Computed values

Ti2PdNi3Al2 (P-4m2)
functional: MACE-MPA-0 (machine-learned potential)
average volume per atom: 13.4 Å^3/atom

CdNi2Ga (P4/mmm)
functional: SevenNet-l3i5 (machine-learned potential)
lowest optical phonon frequency at Γ (imaginary shown as negative): 89.21 cm⁻¹

In3Zn (Pm-3m)
functional: DFT (r2SCAN)
ΔE_f: 0.10 eV/atom

MoPt3Zn2 (P4/mmm)
functional: hybrid DFT (HSE06)
bulk elastic modulus: 216 GPa

Ba4Pt4Zn3Cd (Imm2)
functional: DFT (r2SCAN)
ΔE_f: -0.71 eV/atom

CaSn2Pb2S5 (Imm2)
functional: DFT-PBEsol
average volume per atom: 24.4 Å^3/atom

AgAuI2 (P63/mmc)
functional: DFT (r2SCAN)
computed band gap: 1.49 eV

Zn6HgS6Se (R3m)
functional: hybrid DFT (HSE06)
computed band gap: 1.91 eV